First-principles data

r2SCAN predicts that a free-standing [2-1-10] NW (diameter 0.97 nm) of VSi2 (P6_222) (V9Si18 per period, 27 atoms in total) (remark: partly reconstructed from the ideal cut; magnetic here, unlike the bulk, perhaps spuriously) has a highest atom-resolved magnetic moment of 1.73 μB, a minimum local magnetic moment (negative if antiparallel to the largest) of -0.53 μB and a net total of the atom-resolved magnetic moments (27-atom cell) of 4.92 μB.

transition-state theory on rev-vdW-DF2 with r2SCAN+rVV10's prefactor gives a single Co adatom on monolayer h-BN under 3% of biaxial tension (remark: the same calculation in r2SCAN+rVV10 missed its lab check on barriers; a closer site of lower spin may have been missed; only a scale, as the barrier is under 3 kT) an adatom hop rate per path along the easy diffusion direction at 250 °C of 1.8e+11 s⁻¹ and an adatom hop rate per path along the easy diffusion direction at 400 °C of 3.4e+11 s⁻¹.

PBEsol on HSE06 geometries gives a Li–B defect pair (Li_i–B_Si) in α-quartz SiO2 (P3_221) (charge +1, spin 1/2, about C1 symmetry, nucleus: O with 2 Si at 1.60 to 1.62 Å, 2.61 Å from the atom with the most spin) a ¹⁷O isotropic hyperfine coupling constant of -2.31 MHz, an axial component of the ¹⁷O hyperfine tensor, (A∥ − A_iso)/2 of -7.57 MHz, a nuclear quadrupole coupling constant of ¹⁷O of -4.68 MHz and a spin-up minus spin-down electron count in the atom's Voronoi cell of 0.044 electrons.

PBEsol on HSE06 geometries gives a vacancy–Al defect pair (V_O–Al_Zr) in m-ZrO2 (charge 0, spin 1/2, on the O site with 3 Zr at a mean 2.09 Å, about C1 symmetry, nucleus: Zr with 7 O at 2.07 to 2.29 Å, 3.4 Å from the atom with the most spin) (remark: hardly checked against measurements for such a metal; the orbital term is left out, and may be large; the isotropic part lacks core polarization) a ⁹¹Zr anisotropic hyperfine coupling constant b (A∥ = a + 2b) of 0.46 MHz.

r2SCAN gives vacancy-compensated Be-doped Pca2₁ HfO2, Be on 3.12% of cation sites and vacancies on 1.56% of O sites (film orientation (111), biaxial strain 0%, one Hf31BeO63 SQS, switching path: uniform, via Pbcm, oxygen through the cation planes) (remark: not checked against measurements) a polarization reversal barrier of 190.2 meV per formula unit, an energy of the switched state referenced to the as-built state, dopants staying on the same sites of 15.8 meV per formula unit and a Ps along c (ΔP/2) of 71.5 μC/cm².

RPBE on rescaled r2SCAN geometries predicts that a freestanding 1.83-nm-thick (112)-oriented thin film of Pt2Si (I4/mmm) (9-atomic-layer-thick film) (remark: this method missed its lab check on elements' work functions) has a WF of 5.06 eV.

PBEsol + Landauer transport predicts that H at the Σ3 (111)[1-10] symmetric tilt grain boundary in bcc W (interstitial, 5.75 solute atoms per nm²) (remark: the same calculation in r2SCAN missed its lab check on pure metals' clean boundaries; may not be converged) has a ΔγGB (specific resistance change from the clean GB) of 0.020 fΩ m², an AR of 1.43 fΩ m², a mean electron reflectivity of 57.1 % and an areal Landauer conductance of 0.3991 ×10¹⁵ S/m².

transition-state theory on r2SCAN+rVV10 gives the reaction W-O + H2O → W-OH + H-O of one molecule with one W-O bond in amorphous WO3 (at one 1.84 Å bond picked for a low product, with the attacked W bonded to 4 O, and the leaving O to 2 W at an angle of 122° to the bond) (remark: not checked against measurements; a learned potential made the glass; other bonds change too; its cells are open ones, with large voids; no tunnelling or back reaction) a log10 prefactor (s⁻¹, incl. ZPE term, 25 °C) of 14.5, a log10 prefactor (s⁻¹, incl. ZPE term, 400 °C) of 13.3 and a log10 prefactor (s⁻¹, incl. ZPE term, 900 °C) of 12.9.

r2SCAN predicts that an O atom (bonded to 2 In and 1 Ga; 3.77 Å from the defect) at an O vacancy holding two H (charge +2; as one H on metal and a hydroxyl; the missing O was bonded to 2 In and 2 Ga; nearest metals Ga at 1.9 Å, Ga at 2.4 Å, In at 2.5 Å, In at 3.0 Å and In at 3.4 Å) in amorphous InGaZnO_x (In/Ga/Zn molar ratio 2/3/1) (remark: not checked against measurements; a learned potential made the glass; without the cell's charged background, about 0.2 eV higher per unit of positive charge; with the core hole its sign may differ) has an initial-state O 1s core-level shift (CLS) from the mean O binding energy in the defect-free film of 0.02 eV and an initial-state O 1s core-level binding energy shift relative to the same atom in the defect-free structure of 0.03 eV.

r2SCAN with HSE06 band edges predicts that an interstitial Ru atom (Ru_i) in InAl3As4 (P-43m) (ordered alloy, at the chemical-potential limit that minimizes the defect formation energy, μ_Ru = -0.6 eV referenced to the element) (remark: a lower state may be missing; an unsure finite-size correction; not checked against measurements) has an energy of formation for net charge +3 with the electron chemical potential at the VBM of 2.33 eV.

RPBE//rev-vdW-DF2 gives the reaction SiH2Cl2* → SiHCl2* + H* on Si-terminated IrSi(011) (axes b < a < c) precovered with 2.5 CH2CHCH2 per nm² (1.57 nm² cell) a reverse barrier referenced to the products adsorbed separately of 2.00 eV, a transition-state level on the energy profile, with the gas-phase reactant as zero of 1.61 eV and a coverage-induced shift of the transition-state energy from its clean-surface value, both relative to the gas phase of 1.24 eV.

rev-vdW-DF2 predicts that SiH3CH3(a) → SiH2CH3(a) + H(a) on Si-terminated t-MoSi2(112) predosed to a coverage of 16.9 F atoms/nm² (cell cross-section 1.24 nm^2) (remark: this method missed its lab check on clean surfaces' barriers; the layer has a lower arrangement that the search missed; the surface itself rearranges; the layer rearranges into a higher form than its reference, and a lower one may exist; may include a further rebuilding of the surface; only an estimate, as no saddle converged) has a transition-state level on the energy profile, with the gas-phase reactant as zero of 1.27 eV.

transition-state theory on PBEsol predicts that a single Ag adatom on Rh(111) (remark: the same calculation in r2SCAN+rVV10 missed its lab check on barriers) has an adatom hop rate per path along the easy diffusion direction at 25 °C of 3.6e+10 s⁻¹.

r2SCAN gives an O atom (bonded to 1 In and 2 Ga; 2.67 Å from the defect) at interstitial H (charge -1; as a hydroxyl; nearest metals In at 2.4 Å, In at 2.5 Å, In at 2.5 Å, In at 2.6 Å and Ga at 3.0 Å) in amorphous indium gallium oxide with an atomic In:Ga ratio of 2:1 (remark: such values missed their lab check; a learned potential made the glass; metals trap two of the electrons, and in HSE06 such forms are almost never as stable as charge +1; includes a lasting rearrangement of the glass) a ¹⁷O NMR quadrupolar coupling parameter C_Q of 5.82 MHz and an electric field gradient asymmetry parameter of 0.20.

r2SCAN predicts that In-doped cubic ZnS (F-43m) with 1.56% of the Zn sites substituted (4.0×10²⁰ cm⁻³) (neutral dopants in a periodic supercell, undoped r2SCAN lattice parameters, without SOC) (remark: not checked against measurements; its carriers are neither clearly free nor bound) has a theoretical majority-spin in-gap impurity band centroid above the valence band edge of 2.58 eV, a theoretical in-gap impurity band minimum above the VBM (majority spin) of 2.36 eV, a theoretical energy from the top of the valence band to the top of the majority-spin impurity band within the bandgap of 2.63 eV, an occupation of the spin-up (majority) impurity band in the bandgap of 96 %, an In site-projected character of the majority-spin impurity band (IB) within the bandgap of 43 % and a percentage of the dopant-induced majority-spin band in the gap residing on the atoms next to indium of 42 %.

PBEsol gives Ti2AlC (P6_3/mmc) (Mn+1AXn (MAX) phase, pulled along [10-10], remaining stress components fully relaxed) a tensile stress (true) at 1% extension of 2.89 GPa, a tensile stress (true) at 2.5% extension of 7.00 GPa, a tensile stress (true) at 5% extension of 13.2 GPa, a tensile stress (true) at 7.5% extension of 18.5 GPa, a tensile stress (true) at 10% extension of 22.9 GPa and a tensile stress (true) at 12.5% extension of 26.3 GPa.

PBEsol on r2SCAN geometries gives a substitutional Cr impurity at the Al site (Cr_Al) in RhAl (Pm-3m) (remark: not checked against measurements) a Cr impurity formation energy, referenced to bulk Cr and bulk Al of 2.25 eV.

HSE06 on r2SCAN geometries gives Au on an interstitial site at the 90° Lomer dislocation in Si (Fd-3m) (Burgers vector 1/2⟨110⟩, line along ⟨110⟩, glide plane (001), core structure: 5/7 ring, one defect per 15.4 Å of line) (remark: the same calculation in r2SCAN missed its lab check; the crystal between the cell's cores is strongly sheared) a binding energy to the dislocation (positive = attractive) at a Fermi level 0.23 eV above the VBM of 1.82 eV and a binding energy to the dislocation (positive = attractive) at a Fermi level 0.93 eV above the VBM of 2.43 eV.

HSE06 gives C_i near the SiO2/4H-SiC interface on the polar c-plane faces (2.1 Å into the amorphous SiO2 from interface 1, the Si face, (0001), of 4H-SiC against SiO2, bonded to 1 O at charge +2, bonded to 1 H + 1 O + 1 Si at charge -1) (remark: one site in one model; the defect moves or rebonds away from this site; this method missed its lab check) a U_eff (q = 0) of 3.42 eV.

r2SCAN ΔSCF on r2SCAN+rVV10 geometries gives a Cl atom (bonded to Hf of the surface; accepting an H bond from O) of reacted SiMeCl3 (split into CH3Cl2Si (on Hf and O) and Cl (on Hf)) on (-111)-oriented monoclinic HfO2 after surface hydroxylation (2.3 × 10¹⁴ terminal and 2.3 × 10¹⁴ bridging OH groups/cm²) (at a coverage of 0.76/nm²) (remark: not checked against measurements; other products may be lower) a core-level Cl 2p3/2 binding-energy shift (relative to Cl bonded to Si in gaseous SiMeCl3) of -3.40 eV, an initial-state part of the Cl 2p3/2 shift (relative to Cl bonded to Si in gaseous SiMeCl3) of -1.91 eV and a final-state (screening) part of the Cl 2p3/2 shift (relative to Cl bonded to Si in gaseous SiMeCl3) of -1.49 eV.

HSE06 ΔSCF on r2SCAN+rVV10 geometries gives a C atom (bonded to O and 2 C) of intact adsorbed acetone on clean anatase-TiO2(101) slab (at a coverage of 0.86/nm²) (remark: not checked against measurements; less sure, as electrons probably drifted into a level that the hole pulls down) a core-level C 1s binding-energy shift (relative to C bonded to O and 2 C in gaseous acetone) of 0.31 eV.

r2SCAN predicts that Ce-alloyed polar Pca2₁ ZrO2 with Ce on 12.5% of cation sites (Zr28Ce4O64 SQS supercell, one configuration, matched to the polar phase's (111) plane at -2% biaxial strain, own lowest-energy orientation) (remark: not checked against measurements) has a ΔE relative to the polar Pca2_1 film of -0.4 meV per formula unit.

RPBE-D3//r2SCAN+rVV10 gives SiH2Cl2 on the GaN(0001) surface with three F atoms per four top-layer Ga (intact molecule, surface coverage 0.95 nm^-2) (remark: not checked against measurements; the slab has an unscreened polarization field; at best metastable, as a reacted form is lower in r2SCAN+rVV10; a bond of the surface opens) an adsorption energy E_ads (negative = exothermic) of -1.09 eV.

HSE06 predicts that an interstitial H atom (H_i) in wurtzite BeO (μ_tot(q = +1) = 0 μB, μ_tot(q = 0) = 1 μB, q = +1 in a metastable atomic configuration) (remark: one charge is never the lowest (negative U)) has a (0/+) CTL above the VBM of 5.77 eV and a (0/+) CTL below the CBM of 3.79 eV.

r2SCAN+rVV10 gives a Cl atom (bonded to 2 In of the surface) of reacted SiH2Cl2 (split into ClH2Si (on O) and Cl (on In)) on pristine bixbyite-type In2O3(111) (at a coverage of 0.56/nm²) (remark: other products may be lower) a distance from Cl to the nearest surface In atom of 2.67 Å, a maximum Cl–In bond distance to the substrate of 2.71 Å and a height above the topmost non-hydrogen atom of the adsorbate-free surface of 0.9 Å.

r2SCAN gives an In atom (bonded to 6 O; 3.79 Å from the defect) at interstitial H (charge -1; as H on metal; nearest metals Zn at 1.6 Å, In at 1.9 Å, Ga at 2.8 Å, In at 2.9 Å and Ga at 3.0 Å) in amorphous In-Ga-Zn oxide (In:Ga:Zn = 4:1:1) (remark: not checked against measurements; a learned potential made the glass; usually not the lowest form at this charge; includes a lasting rearrangement of the glass; without the cell's charged background, about 0.2 eV higher per unit of positive charge; with the core hole its sign may differ) an initial-state In 1s core-level shift (CLS) from the mean In binding energy in the defect-free film of -0.01 eV and an initial-state In 1s core-level binding energy shift relative to the same atom in the defect-free structure of -0.02 eV.

r2SCAN gives one impact of a neutral 25 eV Kr atom on free sheet of graphene (incident along the normal, on a line that passes 1.10 Å from C at the top and 1.11 Å from C at the top, slab at 0 K, at the moment of the greatest force on the projectile) (remark: not checked against measurements; one trajectory, not a mean) a relative potential energy (reference: substrate at rest, projectile far from the surface) of 11.47 eV.

HSE06 on r2SCAN geometries gives an In atom (neighbours O at 2.04, 2.07, 2.12, 2.28 and 2.45 Å; nearest metal In at 3.19 Å; 2.77 Å from the defect) at interstitial H (charge +1; as a hydroxyl; nearest metals Zn at 2.5 Å, Zn at 2.6 Å, In at 2.8 Å, In at 2.8 Å and In at 3.2 Å) in amorphous InGaZnO_x (In/Ga/Zn molar ratio 2/1/2) (remark: such values missed their lab check, which had only other elements; a learned potential made the glass; includes a lasting rearrangement of the glass) an indium-115 quadrupolar coupling C_Q of -402 MHz and an electric field gradient asymmetry parameter of 0.65.

HSE06-D3(BJ)//r2SCAN+rVV10 gives the etch step (*Ge)(*GeH)2GeF + HCl(g) → (*GeH)2GeClF + *GeH (HCl breaking the Ge-Ge back bond) on Ge(110), with one H on each top Ge atom (1.36 nm² cell) (remark: not checked against measurements) an adsorption energy E_ads before reaction (negative = exothermic) of -0.34 eV and a ΔE (separated reactants → product) of -0.18 eV.

rev-vdW-DF2 gives the band of the umbrella of SiH3 bonded to O (mixed with the antisymmetric deformation of SiH3 bonded to O; one mode per cell) at the reacting site before the step O-SiH3* + H2O → O-SiH2(OH)* + H2 (earlier: SiH3(NiPr2) binds at O-H and loses NiPr2 as HNiPr2) on a-InGaZnO4 surface at a coverage of 6.9 OH/nm² (supercell cross-section 1.2 nm²) (remark: such values missed their lab check in r2SCAN+rVV10; one small patch, and a learned potential made the glass) a harmonic wavenumber of 946 cm-1.

harmonic transition-state theory on optB88-vdW//rev-vdW-DF2 gives the HCl* → Cl* + H* step on Si-terminated NiSi2(111) carrying a preadsorbed silicon density of 10.4 per nm² (cell cross-section 1.15 nm^2) (remark: the same calculation in rev-vdW-DF2 missed its lab check on clean surfaces' barriers) a log10 of the forward rate constant in s⁻¹ at 200 °C of 12.6, a log10 of the forward rate constant in s⁻¹ at 300 °C of 12.6, a log10 of the forward rate constant in s⁻¹ at 400 °C of 12.6, a log10 of the reverse rate constant in s⁻¹ at 300 °C, per site at unit coverages of -1.0 and a log10 of the reaction probability per gas-surface collision at 300 °C of 0.0.

harmonic transition-state theory on rev-vdW-DF2 gives ligand dissociation Ir(CH3C(O)CHC(CH2)O)(C2H4)2* → Ir(C2H4)2* + CH3C(O)CHC(CH2)O* on the (100) facet of Ir (remark: this method missed its lab check on barriers; a bond is so stretched that an adsorbate may be little more than its pieces; the barrier may be too low, as DFT didn't follow the whole path) a log10 of the forward rate constant in s⁻¹ at 200 °C of 10.2, a log10 of the forward rate constant in s⁻¹ at 300 °C of 10.6, a log10 of the forward rate constant in s⁻¹ at 400 °C of 10.9 and a log10 of the reverse rate constant in s⁻¹ at 300 °C, per site at unit coverages of 4.2.